formula & symmetry & case & functional & remark & adsorption energy per H atom (against ½ H2, negative if bound, without zero-point energy) [eV] \\
\hline
molybdenum monophosphide (MoP) & No. 187 & freestanding 0.65-nm-thick (11-20)-oriented thin film, slab of 4 atomic layers, ordered H adlayer (5.6 atoms/nm²) on the top surface & PBEsol on rescaled r2SCAN geometries & not checked against measurements & -0.69 \\
moly disilicide (MoSi2) & No. 139 & freestanding 2.94-nm-thick (110)-oriented thin film, slab of 13 atomic layers, ordered H adlayer (5.6 atoms/nm²) on the top surface & RPBE on rescaled r2SCAN geometries & not checked against measurements & -0.12 \\